| formula | method | remark | result |
|---|---|---|---|
| Fm-3m BaF2(110) on top of R-3m RbSmSe2(10-14), lattice match 2 | r²SCAN+rVV10 | - | work of separation 0.643 J/m²; shortest distance across 2.36 Å; interface dipole -1.88 eV |
| Fd-3m MgIn2S4(100) on Cmc21 Bi2GeO5(100) | r²SCAN+rVV10 | - | work of separation 0.991 J/m²; shortest distance across 1.94 Å; interface dipole 0.231 eV |
| F-43m ZnS(111)B on top of P-3m1 La2O3(0001), lattice match 2 | r²SCAN+rVV10 | - | work of separation 1.03 J/m²; shortest distance across 1.86 Å; interface dipole 0.374 eV |
| Im-3m Li(100) on top of Fm-3m TiC(100) | r²SCAN+rVV10 | - | work of separation 1.64 J/m²; shortest distance across 2.04 Å; contact potential -1.48 eV |
| Pm-3m NiAl(110) on top of Pm-3m ScAl3(110) | r²SCAN+rVV10 | - | work of separation 3.18 J/m²; shortest distance across 2.40 Å; contact potential 0.807 eV |
| P63/mmc Sr(0001) on top of P63/mmc WB2(0001), lattice match 2 | r²SCAN+rVV10 | - | work of separation 2.77 J/m²; shortest distance across 2.66 Å; contact potential -3.45 eV |
| R-3 CaPdF6(01-12) on top of P63/mmc WSe2(0001) | r²SCAN+rVV10 | - | work of separation 0.339 J/m²; shortest distance across 2.85 Å; interface dipole 1.55 eV |
| R-3m RbLuO2(10-14) on top of R-3m KLuS2(0001), lattice match 2 | r²SCAN+rVV10 | - | work of separation 0.496 J/m²; shortest distance across 2.67 Å; interface dipole 1.38 eV |
| Fm-3m Pd(111) on I-42d CuAlTe2(110) | r²SCAN+rVV10 | this method failed a lab check: work of separation | work of separation 2.12 J/m² |
| R-3m KYS2(0001) on top of R-3m RbLuSe2(0001) | r²SCAN+rVV10 | - | work of separation 1.25 J/m²; shortest distance across 3.27 Å; interface dipole 0.129 eV |
| P21/c La2SiO5(100) on C2/c BiVO4(010) | r²SCAN+rVV10 | - | work of separation 1.01 J/m²; shortest distance across 2.21 Å; interface dipole -1.86 eV |
| P63/mcm Sc5Si3(0001) on top of P63mc AlN(10-10) | r²SCAN+rVV10 | this method failed a lab check: work of separation | work of separation 2.24 J/m² |